DFT results

Within r2SCAN, an O atom (bonded to 2 In and 1 Zn; 3.56 Å from the defect) at an O vacancy with one H 3.7 Å away (charge -1; as H on metal; the missing O was bonded to 1 In, 1 Ga and 2 Zn; the metals nearest to the vacant site are Ga at 1.2 Å, Ga at 1.7 Å, Ga at 2.8 Å, Zn at 3.0 Å and In at 3.3 Å) in amorphous InGaZnO<sub>4</sub> cooled from the melt at 3 K/ps (remark: such values missed their lab check; a learned potential made the glass; it may ionize in a larger cell; metals trap two of the electrons, and in HSE06 such forms are almost never as stable as charge +1) is found to have a NQCC C_Q for ¹⁷O of 4.49 MHz and an asymmetry parameter η of the electric field gradient tensor of 0.30. Within r2SCAN+rVV10 on r2SCAN geometries, the recoil ejection of Cl from the surface of H-capped Si<sub>0.5</sub>Ge<sub>0.5</sub>(100)-(2×1) surface (one H per dimer atom) in which 4.9 H per nm² have been exchanged for Cl (chlorine at the very top of the slab, attached through 1 Cl–Ge bond, recoiling perpendicularly outward, 0 K, 1.22 nm² cell) (remark: not checked against measurements) is found to have a neutral Cl removal energy at frozen geometry of 3.69 eV.